1. trigonal Co2ZrLaGe2 (space group P-3m1): DFT (r2SCAN) volume 18.4 Å³/atom
2. orthorhombic SnCaSrBaO (space group Pmmm), SL with (m, n) = (1, 1): DFT-PBEsol formation energy -1.54 eV/atom
3. tetragonal Y2Sr2O4IBr (space group P4mm), SL with (m, n) = (1, 1): vdW-DF2 (remark: doubtful: it includes the strain energy of another functional's geometry) formation energy -3.23 eV/atom
4. trigonal Cd5ZnSe2Te4 (space group P3m1): vdW-DF-C09 theoretical band gap 0.33 eV
5. tetragonal CdAuMg2Ba (space group I4mm): r2SCAN-L density of states within about 0.4 eV of the Fermi level 0.648 states/eV per atom
6. CdZn5Se6 (space group R3): DFT-PBEsol electron effective mass 0.09 m_e
7. trigonal GaAl4Co4Ge (space group P-3m1), SL with (m, n) = (1, 1): DFT (r2SCAN) density 6.080 g/cm³, mean distance to the nearest neighbour 2.403 Å, lattice constant a 3.964 Å, lattice constant c 9.754 Å, mean distance from Ge to its 6 nearest neighbours 2.388 Å, mean distance from Ga to its 6 nearest neighbours 2.393 Å
8. monoclinic Cu4PbCaO6 (space group P21/m), SL with (m, n) = (2, 2): LAK theoretical band gap 0.00 eV
9. orthorhombic GaAlCuCo2Ti (space group Pmm2), SL with (m, n) = (1, 1): DFT (r2SCAN) mean distance from Ga to its 14 nearest neighbours 2.693 Å
10. monoclinic TlLiBr4 (space group C2/m): rev-vdW-DF2 volume 28.3 Å³/atom
11. orthorhombic Fe2Mn2NbTa (space group Pmma), SL with (m, n) = (2, 2): PET-OMat-S (machine-learned potential) bulk modulus 182 GPa
12. tetragonal Cd2Cs2PSb (space group P4mm): DFT (r2SCAN) theoretical band gap 0.16 eV